{"compound": "a free-standing (111) film of 8 cation layers cut from monoclinic (P21/c) HfO2", "system": "in-plane lattice relaxed, with areas as cut, bare", "method": "r2SCAN+rVV10", "remark": "not checked against measurements", "mean nearest-neighbor cation–anion distance in cation layer 1 from the surface (two-face average) [Å]": 2.096, "mean nearest-neighbor cation–anion distance in cation layer 2 from the surface (two-face average) [Å]": 2.116, "mean nearest-neighbor cation–anion distance in cation layer 3 from the surface (two-face average) [Å]": 2.118, "mean nearest-neighbor cation–anion distance in cation layer 4 from the surface (two-face average) [Å]": 2.119}
{"compound": "a free-standing (100) film of 4 cation layers cut from polar orthorhombic (Pca21) ZrO2", "system": "polar axis c, with 2 × (O replaced by 2 F) on each face per 26 Å² cell", "method": "r2SCAN+rVV10", "remark": "not checked against measurements", "mean nearest-neighbor cation–anion distance in cation layer 1 from the surface (two-face average) [Å]": 2.095, "mean nearest-neighbor cation–anion distance in cation layer 2 from the surface (two-face average) [Å]": 2.152}
{"compound": "free-standing (001) slab of polar orthorhombic (Pca21) Hf0.5Zr0.5O2 with 6 cation layers", "system": "HCl coverage of 1 per 26 Å² on each side, polar axis along [001], Hf and Zr on alternating planes, faces identified by the as-cut polarization", "method": "r2SCAN+rVV10", "remark": "not checked against measurements; the film left that phase as it relaxed, and what it became depends on the search", "avg. bond length (cation layer no. 1 from the +P surface) [Å]": 2.126, "avg. bond length (cation layer no. 2 from the +P surface) [Å]": 2.118, "avg. bond length (cation layer no. 3 from the +P surface) [Å]": 2.120, "avg. bond length (cation layer no. 4 from the +P surface) [Å]": 2.120, "avg. bond length (cation layer no. 5 from the +P surface) [Å]": 2.118, "avg. bond length (cation layer no. 6 from the +P surface) [Å]": 2.126}
{"compound": "a free-standing (100) film of 6 cation layers cut from rutile (P42/mnm) TiO2", "system": "2×2 cell, with 3 × (O replaced by NH) on each face per 54 Å² cell", "method": "r2SCAN+rVV10", "remark": "not checked against measurements; sensitive to the arrangement of H", "bond length averaged over cation layer 1 counting inward from the surface with the higher vacuum level E_vac [Å]": 1.907, "bond length averaged over cation layer 2 counting inward from the surface with the higher vacuum level E_vac [Å]": 1.951, "bond length averaged over cation layer 3 counting inward from the surface with the higher vacuum level E_vac [Å]": 1.951, "bond length averaged over cation layer 4 counting inward from the surface with the higher vacuum level E_vac [Å]": 1.950, "bond length averaged over cation layer 5 counting inward from the surface with the higher vacuum level E_vac [Å]": 1.951, "bond length averaged over cation layer 6 counting inward from the surface with the higher vacuum level E_vac [Å]": 1.907}